Crystal  Space group  Case  Method  Remark  Result
tetragonal Au4Ca5Ge(110) slab  P4/mmm  t_film = 5.0 Å  HISS  doubtful  DOS near E_F (about ±0.2 eV) 0.411 states/eV per atom
tetragonal InCuAu(001) slab  I4/mmm  t_film = 13.6 Å  vdW-DF-cx  -  DOS near E_F (about ±0.2 eV) 0.347 states/eV per atom
MnFeNi2  R3m  -  optPBE-vdW  doubtful  DOS near E_F (about ±0.2 eV) 1.374 states/eV per atom; average band velocity magnitude at E_F 2.645 10⁵ m/s; spin polarization around the Fermi energy -4.26 %; largest on-site spin moment 1.068 μ_B
orthorhombic GaAuCa2(110) slab  Amm2  t_film = 9.1 Å  r2SCAN+D3(BJ)-ATM+SOC  -  DOS near E_F (about ±0.2 eV) 0.637 states/eV per atom
Zn3HfMg2  -  (101)-oriented film, slab thickness ca. 12 Å, Miller indices {310} in the underlying cubic lattice, Li substitution at the outermost Mg positions  r2SCAN meta-GGA  -  DOS near E_F (about ±0.2 eV) 0.511 states/eV per atom
tetragonal NiCo3Mn4  I4/mmm  -  HSE06 hybrid DFT  -  DOS near E_F (about ±0.2 eV) 0.605 states/eV per atom; spin polarization around the Fermi energy -70.98 %; largest on-site spin moment 3.632 μ_B
orthorhombic NiTaP(100) slab  Pnma  t_film = 9.1 Å  DFT (PBEsol)  -  DOS near E_F (about ±0.2 eV) 0.595 states/eV per atom
SnFe3Ge  -  (10-11)-oriented film, slab thickness of about 8 Å, indexed in the ordered cell, Fe atoms nearest the surface replaced with Co  BLYP  -  DOS near E_F (about ±0.2 eV) 0.716 states/eV per atom; spin polarization around the Fermi energy -5.74 %; largest on-site spin moment 2.065 μ_B